- AlBN2 in Pmc21: r2SCANh calculated band gap 5.5 eV
- In2Pd in I4/mcm: r2SCAN volume 20 Å³ per atom
- Zn4MgSeTe4 in Imm2: M06-SX calculated band gap 2.4 eV
- Ba3HfZr2O9 in P-3m1, +1.12% shear strain between [0001] and [11-20]: r2SCAN energy relative to the unstrained cell 0.642 meV/atom, shear stress 1.243 GPa